compound  space group  case  theory  remark  result
SnSi₂Ge₃  P3m1  neutral tin-on-germanium antisite (Sn(Ge)) (next to 1 Si and 3 Sn), 24-atom host supercell  PBE  -  electronic density of states near the Fermi level (within about 0.4 eV) 0.110 states/eV per atom
InAlBAs3  P3m1  (11-20) surface, 5.9 Å film  WC  doubtful: it includes the strain energy of another functional's geometry  specific surface energy 0.4 J m-2
In₂AsN  P4/mmm  -  vdW-DF-C09  doubtful  electronic density of states near the Fermi level (within about 0.4 eV) 0.391 states/eV per atom
BaMn₂P₂  -  slab cut parallel to the (101) plane, roughly 7 Å in thickness, outermost P sites occupied by As  PBEsol  -  average distance from each atom to its closest neighbor 2.453 Å; distance between the outermost atomic planes 6.399 Å; nearest-neighbour distance from a substitution site to the rest of the slab 2.318 Å